Within rVV10, Na<sub>2</sub>ScO<sub>6</sub>Cl (R-3) is found to have an elastic stiffness coefficient c<sub>13</sub> of 69.55 GPa, an elastic stiffness coefficient c<sub>33</sub> of 213.0 GPa, an elastic stiffness coefficient c<sub>44</sub> of 66.03 GPa, a VRH Poisson's ratio of 0.255, a longitudinal wave velocity of the polycrystalline aggregate of 7.857 km/s and a polycrystalline shear wave velocity of 4.507 km/s.

Within MACE-MPA-0 (machine-learned potential), BaCa2O3 (Immm) (remark: without LO-TO splitting) is found to have a top zone-centre optical mode of 436 cm⁻¹.

Within PBEsol, Ti<sub>2</sub>PdAg (P4/mmm) is found to have a computed bandgap energy of 0.00 eV.

CdHf<sub>3</sub>N<sub>4</sub> (Pm-3m) was studied in PBEsol, where its density of states within about 0.2 eV of the Fermi energy equals 0.160 states/eV per atom, its G<sub>Hill</sub> equals 149.7 GPa, its E<sub>VRH</sub> equals 375.2 GPa, its elastic stiffness coefficient c<sub>11</sub> equals 505.6 GPa, its elastic stiffness coefficient c<sub>12</sub> equals 127.3 GPa and its elastic stiffness coefficient c<sub>44</sub> equals 128.0 GPa.

Within MACE-MPA-0 (machine-learned potential), Sn<sub>3</sub>SiGe<sub>4</sub> (Amm2) (+1% (100) biaxial strain, out-of-plane dimension fixed) (remark: without LO-TO splitting) is found to have a top zone-centre optical mode of 290 cm⁻¹.

Within r²SCAN, KTl<sub>2</sub>Br<sub>3</sub> (Immm) is found to have an atomic volume of 36.9 Å^3/atom.

Within PBEsol, IrSiS (P21/c) is found to have a softest optical mode frequency at q = 0 (negative if unstable) of 116.6 cm⁻¹, a mean high-frequency relative permittivity of 14.87, an average lattice thermal conductivity at 300 K of 33.31 W/(m K), a lattice thermal conductivity (κ<sub>xx</sub> + κ<sub>yy</sub> + κ<sub>zz</sub>)/3 at 300 K with one isotope per element of 33.70 W/(m K) and a long-wavelength refractive index n<sub>∞</sub> averaged over polarisation directions of 3.856.

Pb3Bi2S6 (R-3m) was studied in rVV10, where its computed minimum direct band gap equals 0.669 eV.

Within PBEsol, HfTiNbCu (P4mm) (in the unit cell of HfTiNbAu) is found to have a density of states within about 0.2 eV of the Fermi energy of 1.250 states/eV per atom, a mean Fermi velocity ⟨v<sub>F</sub>⟩ of 3.083 10⁵ m/s, an unscreened plasma energy averaged over polarisation directions of 4.757 eV, a Drude plasma frequency for light polarized in the basal plane of 5.089 eV, an unscreened plasma frequency along c of 4.012 eV and a mean ρ<sub>0</sub> × λ over crystal directions of 8.118 10⁻¹⁶ Ω m².

MgCaTe2 (P4/mmm) was studied in r²SCAN, where its formation energy per atom equals -1.41 eV per atom.

Within PBEsol on HSE06 bands with spin–orbit coupling, MgTiRhTl (F-43m) (remark: doubtful) is found to have an electron mobility averaged over all directions at 300 K of 42.11 cm²/(V s) and a direction-averaged hole drift mobility at 300 K of 42.53 cm²/(V s).

Ba<sub>2</sub>Zn<sub>2</sub>O<sub>2</sub>SeTe (P3m1) was studied in PBEsol, where its atomic volume equals 23.7 Å^3/atom.